Simulation summary

formula	space group	case	method	remark	result
InSnRbBr₆	#149	-	DFT-r2SCAN	-	B_0 12 GPa
RhLiF₄	#65	-1.2% uniaxial deformation along [010]	Hartree-Fock+SOC	-	strain energy per atom 0.176 meV/atom; uniaxial stress (+ tensile, − compressive) -0.418 GPa
Sr2FeO2F2	I4/mmm	-3.6% uniaxial strain along [110], other dimensions held	DFT-PBEsol	doubtful	frequency of the lowest Γ-point optical mode (negative values denote imaginary frequencies) 123.9 cm⁻¹
ordered Rb₀.₅Na₀.₅CaAs₀.₅Sb₀.₅	#99	-	DFT-r2SCAN	-	frequency of the lowest Γ-point optical mode (negative values denote imaginary frequencies) -31.49 cm⁻¹; one-third of the trace of the high-frequency dielectric tensor 5.937; isotropically averaged refractive index n(λ → ∞) 2.437